Calculations on the adsorbed SiCl$_{3}$N(C(CH$_{3}$)(NCH(CH$_{3}$)$_{2}$))(CH(CH$_{3}$)$_{2}$) species on CoSi$_{2}$(111) terminated at its Si layer with optB88-vdW//rev-vdW-DF2 (remark: the same calculation in rev-vdW-DF2 missed its lab check; a lower, chelated state may have been missed) yield an adsorption energy (negative if bound) of -0.61 eV and a formation energy (against CH4(g), NH3(g), SiH4(g), HCl(g) and H2(g)) of 2.92 eV.
With r²SCAN, we obtain for N-site C (C$_\text{N}$) in β-Si$_{3}$N$_{4}$ (charge-state-specific ground-state geometry) (remark: not checked against measurements) a relaxation volume (charge 0) of 4.1 Å³.
With PBE0-D3(BJ), we obtain for the gas-phase reaction Zr(NEtMe)(OMe)3 → Zr(NHMe)(OMe)3 + C2H4 (remark: not checked against measurements) a reaction enthalpy at 298 K of 98.8 kJ/mol and a reaction entropy at 298 K and 1 bar of 177 J/(mol K).
With HSE06 on r2SCAN geometries, we obtain for a Zn atom (bonded to 4 O and 1 H; to 4 O without the defect; 1.79 Å from the defect) at an O vacancy holding one H (charge +1; as H on metal; the missing O was bonded to 1 Ga and 2 Zn; nearest metals Ga at 1.7 Å, Zn at 1.8 Å, Zn at 2.4 Å, Zn at 3.3 Å and Zn at 3.4 Å) in amorphous InGaZnO$_{4}$ with a low mass density of 5.53 g cm⁻³ (remark: such values missed their lab check; a learned potential made the glass) a quadrupole coupling C_Q of ⁶⁷Zn of -11.2 MHz.